Computed values

According to transition-state theory on r2SCAN+rVV10 with PBEsol's prefactor, a single Ag adatom at a close-packed step on vicinal Ta(110) (remark: this method missed its lab check on barriers; the slab's magnetism may be an artefact) has a rate per path of hopping along the step's foot (25 °C) of 8.5e+06 s⁻¹, a rate per path of hopping along the step's foot (100 °C) of 9.8e+07 s⁻¹, a rate per path of hopping along the step's foot (250 °C) of 1.6e+09 s⁻¹ and a rate per path of hopping along the step's foot (400 °C) of 7.5e+09 s⁻¹.